Simulation summary

crystal  space group  theory  formation energy [eV/atom]
Mg8Bi7  P-3m1  r2SCAN+rVV10  -0.21
Pb3Zr2TiO12  P2/c  r2SCAN+rVV10  -2.32
Ca2MgTeSe2  Immm  r²SCAN  -1.84
Na2SrV4O12  P4/nbm  HSE  -2.54